Simulation summary

Zr2NCl2 in P-3m1 by a learned potential, harmonic, on a structure that the potential relaxed and DFT didn't => lowest optical phonon at Γ (negative if imaginary) by a learned potential 139 cm⁻¹, highest phonon at Γ without the LO shift by a learned potential 586 cm⁻¹, lowest phonon among the waves that double the cell (negative if imaginary) by a learned potential 18 cm⁻¹, most imaginary phonon (negative, or 0 if there is none) by a learned potential 0 cm⁻¹, top of the phonon spectrum by a learned potential 588 cm⁻¹, mean phonon frequency by a learned potential 267 cm⁻¹
LiScZn6 intermetallic in Fm-3m by a learned potential, harmonic, on a structure that the potential relaxed and DFT didn't => lowest optical phonon at Γ (negative if imaginary) by a learned potential 69 cm⁻¹, highest phonon at Γ without the LO shift by a learned potential 297 cm⁻¹, lowest phonon among the waves that double the cell (negative if imaginary) by a learned potential 44 cm⁻¹, most imaginary phonon (negative, or 0 if there is none) by a learned potential 0 cm⁻¹, top of the phonon spectrum by a learned potential 297 cm⁻¹, mean phonon frequency by a learned potential 141 cm⁻¹
SrZnO2 in Cmcm by a learned potential, harmonic, on a structure that the potential relaxed and DFT didn't => lowest optical phonon at Γ (negative if imaginary) by a learned potential 11 cm⁻¹, highest phonon at Γ without the LO shift by a learned potential 681 cm⁻¹, lowest phonon among the waves that double the cell (negative if imaginary) by a learned potential -40 cm⁻¹, most imaginary phonon (negative, or 0 if there is none) by a learned potential -40 cm⁻¹, top of the phonon spectrum by a learned potential 705 cm⁻¹
NaAlSiO4 in I-4 by a learned potential, harmonic, on a structure that the potential relaxed and DFT didn't => lowest optical phonon at Γ (negative if imaginary) by a learned potential 126 cm⁻¹, highest phonon at Γ without the LO shift by a learned potential 987 cm⁻¹, lowest phonon among the waves that double the cell (negative if imaginary) by a learned potential 22 cm⁻¹, most imaginary phonon (negative, or 0 if there is none) by a learned potential 0 cm⁻¹, top of the phonon spectrum by a learned potential 1115 cm⁻¹, mean phonon frequency by a learned potential 478 cm⁻¹
potassium platinum telluride (KPt2Te2) in R-3m, element: Te by a learned potential, harmonic, on a structure that the potential relaxed and DFT didn't => lowest optical phonon at Γ (negative if imaginary) by a learned potential 92 cm⁻¹, highest phonon at Γ without the LO shift by a learned potential 187 cm⁻¹, lowest phonon among the waves that double the cell (negative if imaginary) by a learned potential 22 cm⁻¹, most imaginary phonon (negative, or 0 if there is none) by a learned potential 0 cm⁻¹, top of the phonon spectrum by a learned potential 189 cm⁻¹, mean phonon frequency by a learned potential 124 cm⁻¹
potassium magnesium zinc phosphide (KMg2Zn2P3) in R-3m by a learned potential, harmonic, on a structure that the potential relaxed and DFT didn't => lowest optical phonon at Γ (negative if imaginary) by a learned potential 67 cm⁻¹, highest phonon at Γ without the LO shift by a learned potential 368 cm⁻¹, lowest phonon among the waves that double the cell (negative if imaginary) by a learned potential 34 cm⁻¹, most imaginary phonon (negative, or 0 if there is none) by a learned potential 0 cm⁻¹, top of the phonon spectrum by a learned potential 405 cm⁻¹, mean phonon frequency by a learned potential 198 cm⁻¹
LaBa2I2Br5 in P2_1/m by a learned potential, harmonic, on a structure that the potential relaxed and DFT didn't => lowest optical phonon at Γ (negative if imaginary) by a learned potential 26 cm⁻¹, highest phonon at Γ without the LO shift by a learned potential 168 cm⁻¹, lowest phonon among the waves that double the cell (negative if imaginary) by a learned potential 14 cm⁻¹, most imaginary phonon (negative, or 0 if there is none) by a learned potential 0 cm⁻¹, top of the phonon spectrum by a learned potential 174 cm⁻¹, mean phonon frequency by a learned potential 92 cm⁻¹
technetium hydride (TcH) in P6_3/mmc, element: H by PET-MAD, harmonic (on a structure that the potential relaxed and DFT didn't) => lowest optical phonon at Γ (negative if imaginary) by a learned potential 174 cm⁻¹, highest phonon at Γ without the LO shift by a learned potential 1066 cm⁻¹, lowest phonon among the waves that double the cell (negative if imaginary) by a learned potential 133 cm⁻¹, most imaginary phonon (negative, or 0 if there is none) by a learned potential 0 cm⁻¹, top of the phonon spectrum by a learned potential 1066 cm⁻¹, mean phonon frequency by a learned potential 483 cm⁻¹
zinc cyanamide in C2/c by a learned potential, harmonic, on a structure that the potential relaxed and DFT didn't => lowest optical phonon at Γ (negative if imaginary) by a learned potential 54 cm⁻¹, highest phonon at Γ without the LO shift by a learned potential 2275 cm⁻¹, lowest phonon among the waves that double the cell (negative if imaginary) by a learned potential 23 cm⁻¹, most imaginary phonon (negative, or 0 if there is none) by a learned potential 0 cm⁻¹, top of the phonon spectrum by a learned potential 2297 cm⁻¹, mean phonon frequency by a learned potential 566 cm⁻¹
potassium copper telluride (KCu3Te3) in Pm-3n, element: K by a learned potential, harmonic, on a structure that the potential relaxed and DFT didn't => lowest optical phonon at Γ (negative if imaginary) by a learned potential 34 cm⁻¹, highest phonon at Γ without the LO shift by a learned potential 229 cm⁻¹, lowest phonon among the waves that double the cell (negative if imaginary) by a learned potential 20 cm⁻¹, most imaginary phonon (negative, or 0 if there is none) by a learned potential 0 cm⁻¹, top of the phonon spectrum by a learned potential 229 cm⁻¹, mean phonon frequency by a learned potential 111 cm⁻¹
technetium rhodium antimonide (TcRhSb2) in P2_1/c, element: Sb by a learned potential, harmonic, on a structure that the potential relaxed and DFT didn't => lowest optical phonon at Γ (negative if imaginary) by a learned potential 37 cm⁻¹, highest phonon at Γ without the LO shift by a learned potential 256 cm⁻¹, lowest phonon among the waves that double the cell (negative if imaginary) by a learned potential 43 cm⁻¹, most imaginary phonon (negative, or 0 if there is none) by a learned potential 0 cm⁻¹, top of the phonon spectrum by a learned potential 256 cm⁻¹, mean phonon frequency by a learned potential 154 cm⁻¹
zirconium titanium hydride (ZrTi4H5) in P4_2/m, element: H by a learned potential, harmonic, on a structure that the potential relaxed and DFT didn't => lowest optical phonon at Γ (negative if imaginary) by a learned potential 139 cm⁻¹, highest phonon at Γ without the LO shift by a learned potential 1437 cm⁻¹, lowest phonon among the waves that double the cell (negative if imaginary) by a learned potential 81 cm⁻¹, most imaginary phonon (negative, or 0 if there is none) by a learned potential 0 cm⁻¹, top of the phonon spectrum by a learned potential 1439 cm⁻¹, mean phonon frequency by a learned potential 761 cm⁻¹
silver tantalum vanadium oxide (Ag2TaVO6) in Pc by a learned potential, harmonic, on a structure that the potential relaxed and DFT didn't => lowest optical phonon at Γ (negative if imaginary) by a learned potential 44 cm⁻¹, highest phonon at Γ without the LO shift by a learned potential 921 cm⁻¹, lowest phonon among the waves that double the cell (negative if imaginary) by a learned potential 36 cm⁻¹, most imaginary phonon (negative, or 0 if there is none) by a learned potential 0 cm⁻¹, top of the phonon spectrum by a learned potential 921 cm⁻¹, mean phonon frequency by a learned potential 321 cm⁻¹
lithium scandium rhodium silicide (Li2ScRhSi2) in P-1 by a learned potential, harmonic, on a structure that the potential relaxed and DFT didn't => lowest optical phonon at Γ (negative if imaginary) by a learned potential 96 cm⁻¹, highest phonon at Γ without the LO shift by a learned potential 606 cm⁻¹, lowest phonon among the waves that double the cell (negative if imaginary) by a learned potential 66 cm⁻¹, most imaginary phonon (negative, or 0 if there is none) by a learned potential 0 cm⁻¹, top of the phonon spectrum by a learned potential 613 cm⁻¹, mean phonon frequency by a learned potential 263 cm⁻¹
Na5PS4Cl2 in Amm2 by a learned potential, harmonic, on a structure that the potential relaxed and DFT didn't => lowest optical phonon at Γ (negative if imaginary) by a learned potential 75 cm⁻¹, highest phonon at Γ without the LO shift by a learned potential 566 cm⁻¹, lowest phonon among the waves that double the cell (negative if imaginary) by a learned potential -49 cm⁻¹, most imaginary phonon (negative, or 0 if there is none) by a learned potential -49 cm⁻¹, top of the phonon spectrum by a learned potential 590 cm⁻¹
Li2Si3B2O10 in P3121 by a learned potential, harmonic, on a structure that the potential relaxed and DFT didn't => lowest optical phonon at Γ (negative if imaginary) by a learned potential 48 cm⁻¹, highest phonon at Γ without the LO shift by a learned potential 1247 cm⁻¹, lowest phonon among the waves that double the cell (negative if imaginary) by a learned potential 31 cm⁻¹, most imaginary phonon (negative, or 0 if there is none) by a learned potential 0 cm⁻¹, top of the phonon spectrum by a learned potential 1256 cm⁻¹, mean phonon frequency by a learned potential 591 cm⁻¹